- Ba2AuSi in R3m, #160: r2SCAN meta-GGA average DOS within approximately ±0.2 eV of the Fermi level 0.649 states/eV per atom, mean carrier speed at the Fermi energy 3.416 10⁵ m/s, free-carrier plasma energy averaged over all directions 2.476 eV, ωp (basal plane) 2.871 eV, free-carrier plasma energy in the c direction 1.377 eV, directionally averaged resistivity–mean free path product 31.41 10⁻¹⁶ Ω m²
- Nb5WSn2 in P-4m2: TM average DOS within approximately ±0.2 eV of the Fermi level 1.050 states/eV per atom
- BaCuSiGe2 in I4mm: DFT-LDA average DOS within approximately ±0.2 eV of the Fermi level 0.192 states/eV per atom
- Mn3SnGe2 in P6/mmm: r2SCAN meta-GGA average DOS within approximately ±0.2 eV of the Fermi level 0.415 states/eV per atom, spin polarization ratio near the Fermi energy -22.78 %, highest spin magnetic moment among all atomic sites 2.524 μB
- TaPd2 in Immm, #71, biaxial ε∥ = +2.4%, (001) plane: r2SCAN meta-GGA (remark: doubtful: the average over energy may be far from the value at the Fermi level itself, and can even change the other way) average DOS within approximately ±0.2 eV of the Fermi level 0.582 states/eV per atom
- PtBiTe in Pmn2_1, #31: HSE06 hybrid DFT average DOS within approximately ±0.2 eV of the Fermi level 0.425 states/eV per atom, polycrystalline shear modulus in the Voigt-Reuss-Hill approximation 31.40 GPa, E_VRH 84.96 GPa, Voigt-Reuss-Hill Poisson ratio ν_VRH 0.353, longitudinal sound speed in the polycrystalline material 3.495 km s⁻¹, aggregate shear-wave velocity VS 1.666 km s⁻¹
- Sc2CrAuC in P4/mmm, #123, external pressure of 4 GPa: DFT (PBEsol) average DOS within approximately ±0.2 eV of the Fermi level 0.665 states/eV per atom, spin polarization ratio near the Fermi energy -1.66 %, highest spin magnetic moment among all atomic sites 1.333 μB
- Ni3Ge in P63/mmc, +2.4% uniaxial strain along [1-100], other dimensions held: DFT (PBEsol) average DOS within approximately ±0.2 eV of the Fermi level 0.686 states/eV per atom, E(ε) − E(0) 6.244 meV atom⁻¹, σ (uniaxial, tension positive) 7.371 GPa
- NiAgIn4 in P4/mmm, #123: LAK average DOS within approximately ±0.2 eV of the Fermi level 0.393 states/eV per atom
- Ag5Al in P4/mmm, #123, external pressure of 1.5 GPa: r2SCAN meta-GGA average DOS within approximately ±0.2 eV of the Fermi level 0.270 states/eV per atom
- α-NiS: DFT (PBEsol) average DOS within approximately ±0.2 eV of the Fermi level 0.599 states/eV per atom
- TaAl in Cmcm: DFT (PBEsol) average DOS within approximately ±0.2 eV of the Fermi level 0.471 states/eV per atom, free-carrier plasma energy averaged over all directions 4.739 eV, directionally averaged resistivity–mean free path product 12.87 10⁻¹⁶ Ω m²
- Cu3Pd in R-3m: HSE12s average DOS within approximately ±0.2 eV of the Fermi level 0.238 states/eV per atom, mean carrier speed at the Fermi energy 11.85 10⁵ m/s
- TiOs2Sn in Fm-3m, on the lattice of TiOs2Ge: HLE17 average DOS within approximately ±0.2 eV of the Fermi level 0.041 states/eV per atom
- Ba2CaNbS6 in C2/m, #12: r2SCAN-L average DOS within approximately ±0.2 eV of the Fermi level 0.865 states/eV per atom
- MgRhCu2 in I4/mmm: TPSS average DOS within approximately ±0.2 eV of the Fermi level 0.553 states/eV per atom, mean carrier speed at the Fermi energy 4.294 10⁵ m/s